First-principles data

Compound  System  Method  Remark  Harmonic-oscillator adsorption free energy at 10 Pa, 200 °C [eV]  Harmonic-oscillator adsorption free energy at 10 Pa, 300 °C [eV]  Harmonic-oscillator adsorption free energy at 10 Pa, 400 °C [eV]
Al(C2H5)F2 adsorbed on the Al/Ru-terminated RuAl(110) surface  -  RPBE//rev-vdW-DF2  the same calculation in rev-vdW-DF2 missed its lab check on binding energies  0.71  1.00  1.29
Al(iPr-amd)(CH3)2 adsorbed on Al-terminated Ni2Al3(10-11)  iPr-amd: N,N'-diisopropylacetamidinate  optB88-vdW//rev-vdW-DF2  the same calculation in rev-vdW-DF2 missed its lab check on binding energies; some starts fell apart, so it may be short-lived  -0.17  0.19  0.55